amorphous-phase InGaZnO$_{4}$, O atom (bonded to 1 In, 1 Ga and 2 Zn; 2.97 Å from the defect) at an O vacancy holding one H (charge +1; as H on metal; the missing O was bonded to 1 Ga and 2 Zn; nearest metals Ga at 1.7 Å, Zn at 2.2 Å, Zn at 2.3 Å, Ga at 3.2 Å and Ga at 3.4 Å); r2SCAN meta-GGA (remark: such values missed their lab check; a learned potential made the glass); electric quadrupole coupling constant C_Q of the O-17 nucleus -2.91 MHz; asymmetry parameter of the nuclear quadrupole interaction 0.48